First-principles data

[HSE06] ordered ZnSe₀.₂₅S₀.₇₅ in P4̄3m, Sb incorporated on the Se sublattice, ordered phase of the alloy: nearest-neighbour Sb–S distance, charge state +5 = 2.45 angstrom, distance of the Sb atom from the lattice site, charge +5 = 1.91 angstrom, nearest-neighbour Sb–Zn distance, charge state +1 = 2.61 angstrom, distance of the Sb atom from the lattice site, charge +1 = 0.05 angstrom, nearest-neighbour Sb–Zn distance, charge state 0 = 2.52 angstrom, distance of the Sb atom from the lattice site, charge 0 = 0.05 angstrom
[HSE06] zincblende cadmium sulfide, Sb incorporated on the Cd sublattice: nearest-neighbour Sb–S distance, charge state +3 = 2.38 angstrom, distance of the Sb atom from the lattice site, charge +3 = 0.01 angstrom, nearest-neighbour Sb–S distance, charge state +2 = 2.50 angstrom, distance of the Sb atom from the lattice site, charge +2 = 0.04 angstrom, nearest-neighbour Sb–S distance, charge state +1 = 2.55 angstrom, distance of the Sb atom from the lattice site, charge +1 = 0.17 angstrom